| Formula | Symmetry | Method | Atomic volume [Å³ per atom] |
|---|---|---|---|
| V-Pt-Pd compound VPt6Pd | P4/mmm | DFT (r2SCAN) | 14.9 |